monoclinic TiMo8 [C2/m, no. 12], (100) facet, thickness t = 12.0 Å | DFT-LDA | WF 3.90 eV
tetragonal MgLa3Al2 [P4/mmm, no. 123], (110) facet, thickness t = 7.9 Å | mBEEF | WF 3.22 eV
tetragonal MgAg2Cu [I-4m2, no. 119], (100) facet, thickness t = 7.9 Å | r2SCAN+rVV10 | WF 4.02 eV
Nb2Co [I4/mcm], (101) surface, 7.7 Å film | HSE06 hybrid DFT | WF 4.02 eV
orthorhombic IrPTe [Pmn21, no. 31], (100) facet, thickness t = 9.6 Å | r2SCAN meta-GGA | WF 4.90 eV
tetragonal Rh2CoAl3 [P4/mmm, no. 123], (101) facet, thickness t = 11.1 Å | DFT (PBEsol) | WF 4.01 eV
monoclinic Ag6ZnGa5 [C2/m, no. 12], (010) facet, thickness t = 13.1 Å | r2SCAN meta-GGA | WF 4.31 eV
tetragonal VW2Ge3Si3 [I4mm, no. 107], (110) facet, thickness t = 6.8 Å | r2SCAN meta-GGA | WF 4.27 eV